{"compound": "CrNi2Al3", "space_group": "P4/mmm", "method": "r2SCAN", "remark": "not the ground state", "reflectance R at λ = 589 nm [%]": 51.77, "refractive index n (λ = 589 nm)": 2.421, "extinction coefficient at 589 nm": 2.894, "refractive index n (λ = 193 nm)": 1.976, "extinction coefficient at 193 nm": 2.277}
{"compound": "trigonal Hf₃Ta₂WN₆", "space_group": "#156", "system": "[11-20] axis strained uniaxially by -3%", "method": "PBEsol", "reflectance R at λ = 589 nm [%]": 39.56, "refractive index n (λ = 589 nm)": 3.106, "extinction coefficient at 589 nm": 1.922, "refractive index n (λ = 193 nm)": 2.652, "extinction coefficient at 193 nm": 1.740}